Compound  Symmetry  System  Theory  Remark  Defect formation enthalpy ΔHf [eV]
TaMoS3Se  P3m1  neutral Ta vacancy defect (Vac_Ta), relative to the pure elements, supercell of 24 atoms  SevenNet-0 (machine-learned potential)  doubtful: it includes the strain energy of another functional's geometry  2.73
hcp Zr  -  neutral native Zr interstitial (Zr_i), relative to the pure elements, supercell of 36 atoms  PET-OMat-S (machine-learned potential)  -  3.54
TiCoSi  P31m  neutral Co antisite on the Si site (Co_Si) (next to 6 Co and 3 Ti), relative to the pure elements, supercell of 27 atoms  SevenNet-l3i5 (machine-learned potential)  -  1.88
GdScSi2  Amm2  neutral Si vacancy (site 2 of 2), 28-atom cell, from the pure elements  DFT-PBE  -  2.33
CdZn3S4  P3m1  neutral S vacancy defect (Vac_S) (site 1 of 4), relative to the pure elements, supercell of 32 atoms  PET-OMat-S+D3(BJ) (machine-learned potential)  -  3.95
Mo2SeTe3  P3m1  neutral Mo antisite on the Te site (Mo_Te) (site 3 of 3), relative to the pure elements, supercell of 24 atoms  DFT (LDA)  doubtful: it includes the strain energy of another functional's geometry  4.45
CoZnSiO4  Imma  neutral Co vacancy defect (Vac_Co), relative to the pure elements, supercell of 28 atoms  DFT-PBEsol  -  1.45
HfSSe  -  neutral Se vacancy defect (Vac_Se) in a sheet, relative to the pure elements, supercell of 36 atoms  DFT-r2SCAN  -  3.64
Mo4SSeTe6  -  neutral Te vacancy (site 3 of 6) in a sheet, 24-atom cell, from the pure elements  DFT-r2SCAN  doubtful: it includes the strain energy of another functional's geometry  1.36
C49 HfSi2  Cmcm  neutral Si vacancy defect (Vac_Si) (next to 6 Hf and 2 Si), 30-atom supercell, Hf-rich conditions  WC  doubtful: it includes the strain energy of another functional's geometry  0.05
Cu4TiP2As2  P4/mmm  neutral As antisite on the Ti site (As_Ti), relative to the pure elements, supercell of 36 atoms  PET-MAD-S 1.6 (machine-learned potential)  -  4.07
Zn2STe  R3m  neutral S interstitial, 28-atom cell, from the pure elements  MACE-MPA-0 (machine-learned potential)  -  1.17
LaScSi2O7  C2  neutral native La interstitial (La_i), relative to the pure elements, supercell of 33 atoms  DFT-PBEsol  doubtful: it includes the strain energy of another functional's geometry  3.60
K4IrO4  I4/m  neutral Ir vacancy, 36-atom cell, from the pure elements  MACE-MPA-0 (machine-learned potential)  -  5.29
InAs  P3m1  neutral Li interstitial, 36-atom cell, from the pure elements  DFT-PBE  doubtful  -0.28
Ta2V3Mn  R-3m  neutral Mn antisite on the Ta site (Mn_Ta), relative to the pure elements, supercell of 24 atoms  DFT-r2SCAN  doubtful: it includes the strain energy of another functional's geometry  1.32
Sb4SSe2Te3  -  neutral Se vacancy defect (Vac_Se) (3-fold site) in a sheet, relative to the pure elements, supercell of 20 atoms  DFT-PBEsol  -  1.39
AuZn  P63/mmc  neutral Au vacancy, 32-atom cell, Au-rich  BLYP  doubtful: it includes the strain energy of another functional's geometry  -0.13
Ge2SbAlTe5  P3m1  neutral interstitial Li atom (Li_i), relative to the pure elements, supercell of 36 atoms  PET-OMat-S (machine-learned potential)  doubtful: it includes the strain energy of another functional's geometry  -1.11
tetragonal PbTiO3  P4mm  neutral O vacancy defect (Vac_O) (next to 1 Ti), relative to the pure elements, supercell of 30 atoms  DFT-PBE  doubtful: it includes the strain energy of another functional's geometry  4.91
Ti2GaAl  Cmmm  neutral Ga antisite on the Al site (Ga_Al), relative to the pure elements, supercell of 32 atoms  DFT-PBE  -  -0.12
W4MoN5  P-6m2  neutral N vacancy defect (Vac_N) (site 2 of 3), relative to the pure elements, supercell of 40 atoms  PET-OMAD-S (machine-learned potential)  -  0.80
Pb6SnSe7  I4/mmm  neutral Se vacancy (site 2 of 4), 28-atom cell, from the pure elements  DFT-r2SCAN  doubtful: it includes the strain energy of another functional's geometry  2.22
AlSb  F-43m  neutral Al antisite on the Sb site (Al_Sb), 32-atom supercell, Al-rich conditions  LAK  doubtful: it includes the strain energy of another functional's geometry  2.08